DFT results

[r²SCAN] LaAgZn (Imm2): interband part of Im ε(ω) at a photon energy of 0.5 eV = 127, interband part of Im ε(ω) at a photon energy of 0.75 eV = 66, interband part of Im ε(ω) at a photon energy of 1 eV = 38, interband part of Im ε(ω) at a photon energy of 1.25 eV = 28, interband part of Im ε(ω) at a photon energy of 1.5 eV = 25, interband part of Im ε(ω) at a photon energy of 2 eV = 14
[r²SCAN] L21 Co₂MnSn: interband part of Im ε(ω) at a photon energy of 0.5 eV = 7.4, interband part of Im ε(ω) at a photon energy of 0.75 eV = 6.6, interband part of Im ε(ω) at a photon energy of 1 eV = 7.7, interband part of Im ε(ω) at a photon energy of 1.25 eV = 7.7, interband part of Im ε(ω) at a photon energy of 1.5 eV = 6.9, interband part of Im ε(ω) at a photon energy of 2 eV = 13
[r²SCAN] BaMg₅In₇ (Imm2): interband part of Im ε(ω) at a photon energy of 3 eV = 9.4, interband part of Im ε(ω) at a photon energy of 5 eV = 1.8
[r²SCAN] YPd₄Ga₂ (P4₂/mnm): interband part of Im ε(ω) at a photon energy of 0.5 eV = 75, interband part of Im ε(ω) at a photon energy of 0.75 eV = 56, interband part of Im ε(ω) at a photon energy of 1 eV = 34, interband part of Im ε(ω) at a photon energy of 1.25 eV = 29, interband part of Im ε(ω) at a photon energy of 1.5 eV = 27, interband part of Im ε(ω) at a photon energy of 2 eV = 18
[r²SCAN] Ca₂Ir₂InGe₃ (Cm): interband part of Im ε(ω) at a photon energy of 3 eV = 11, interband part of Im ε(ω) at a photon energy of 5 eV = 8.0
[r²SCAN] LaNiGa₆ (P4/mmm): interband part of Im ε(ω) at a photon energy of 3 eV = 24, interband part of Im ε(ω) at a photon energy of 5 eV = 8.1
[r²SCAN] LaScRu (P4/nmm): interband part of Im ε(ω) at a photon energy of 3 eV = 18, interband part of Im ε(ω) at a photon energy of 5 eV = 9.1
[r²SCAN] Sr₂PtAu₃In₄ (P4̄m2): interband part of Im ε(ω) at a photon energy of 3 eV = 5.5, interband part of Im ε(ω) at a photon energy of 5 eV = 5.2
[r²SCAN] MgCuSn (F4̄3m): interband part of Im ε(ω) at a photon energy of 3 eV = 43, interband part of Im ε(ω) at a photon energy of 5 eV = 5.1
[r²SCAN] La₂YPt₄Ge₃ (P4̄m2): interband part of Im ε(ω) at a photon energy of 3 eV = 9.5, interband part of Im ε(ω) at a photon energy of 5 eV = 8.6
[r²SCAN] MgFeIr₄Ga₂ (P4/mmm): interband part of Im ε(ω) at a photon energy of 3 eV = 19, interband part of Im ε(ω) at a photon energy of 5 eV = 7.2
[r²SCAN] Ni7InSb2 (I4/mmm): interband part of Im ε(ω) at a photon energy of 0.5 eV = 66, interband part of Im ε(ω) at a photon energy of 0.75 eV = 76, interband part of Im ε(ω) at a photon energy of 1 eV = 55, interband part of Im ε(ω) at a photon energy of 1.25 eV = 39, interband part of Im ε(ω) at a photon energy of 1.5 eV = 27, interband part of Im ε(ω) at a photon energy of 2 eV = 15
[r²SCAN] SrAu₄Al₈Si (I4/mmm): interband part of Im ε(ω) at a photon energy of 0.5 eV = 112, interband part of Im ε(ω) at a photon energy of 0.75 eV = 60, interband part of Im ε(ω) at a photon energy of 1 eV = 28, interband part of Im ε(ω) at a photon energy of 1.25 eV = 15, interband part of Im ε(ω) at a photon energy of 1.5 eV = 8.8, interband part of Im ε(ω) at a photon energy of 2 eV = 7.4
[r²SCAN] In6Ga8Sn (R-3): interband part of Im ε(ω) at a photon energy of 0.5 eV = 77, interband part of Im ε(ω) at a photon energy of 0.75 eV = 56, interband part of Im ε(ω) at a photon energy of 1 eV = 43, interband part of Im ε(ω) at a photon energy of 1.25 eV = 45, interband part of Im ε(ω) at a photon energy of 1.5 eV = 45, interband part of Im ε(ω) at a photon energy of 2 eV = 23
[r²SCAN] Sc₄CSe₃ (I4/mmm): interband part of Im ε(ω) at a photon energy of 0.5 eV = 7.1, interband part of Im ε(ω) at a photon energy of 0.75 eV = 9.1, interband part of Im ε(ω) at a photon energy of 1 eV = 9.4, interband part of Im ε(ω) at a photon energy of 1.25 eV = 3.4, interband part of Im ε(ω) at a photon energy of 1.5 eV = 2.2, interband part of Im ε(ω) at a photon energy of 2 eV = 3.6
[r²SCAN] LaHf₄N₆ (Cmcm): interband part of Im ε(ω) at a photon energy of 3 eV = 1.3, interband part of Im ε(ω) at a photon energy of 5 eV = 7.9
[r²SCAN] ScTi₂Pd₉ (P4/mmm): interband part of Im ε(ω) at a photon energy of 3 eV = 30, interband part of Im ε(ω) at a photon energy of 5 eV = 6.7
[r²SCAN] ScGaSn (Cmcm): interband part of Im ε(ω) at a photon energy of 0.5 eV = 61, interband part of Im ε(ω) at a photon energy of 0.75 eV = 48, interband part of Im ε(ω) at a photon energy of 1 eV = 42, interband part of Im ε(ω) at a photon energy of 1.25 eV = 38, interband part of Im ε(ω) at a photon energy of 1.5 eV = 31, interband part of Im ε(ω) at a photon energy of 2 eV = 22
[r2SCAN+rVV10] YInBi₂ (P4/mmm): interband part of Im ε(ω) at a photon energy of 0.5 eV = 81, interband part of Im ε(ω) at a photon energy of 0.75 eV = 65, interband part of Im ε(ω) at a photon energy of 1 eV = 41, interband part of Im ε(ω) at a photon energy of 1.25 eV = 22, interband part of Im ε(ω) at a photon energy of 1.5 eV = 17, interband part of Im ε(ω) at a photon energy of 2 eV = 15
[r²SCAN] Ce₂Sc₂Si₂C (I4/mmm): interband part of Im ε(ω) at a photon energy of 3 eV = 11, interband part of Im ε(ω) at a photon energy of 5 eV = 7.3
[r²SCAN] LaCrAs₂ (R3̄m): interband part of Im ε(ω) at a photon energy of 3 eV = 12, interband part of Im ε(ω) at a photon energy of 5 eV = 9.9
[r2SCAN+rVV10] BaPtBiAs (Cmcm): interband part of Im ε(ω) at a photon energy of 3 eV = 11, interband part of Im ε(ω) at a photon energy of 5 eV = 7.3
[r²SCAN] HfTiIrCu (F4̄3m): interband part of Im ε(ω) at a photon energy of 0.5 eV = 76, interband part of Im ε(ω) at a photon energy of 0.75 eV = 49, interband part of Im ε(ω) at a photon energy of 1 eV = 36, interband part of Im ε(ω) at a photon energy of 1.25 eV = 38, interband part of Im ε(ω) at a photon energy of 1.5 eV = 22, interband part of Im ε(ω) at a photon energy of 2 eV = 11
[r²SCAN] LaZn₂Al₂ (I4/mmm): interband part of Im ε(ω) at a photon energy of 3 eV = 17, interband part of Im ε(ω) at a photon energy of 5 eV = 8.7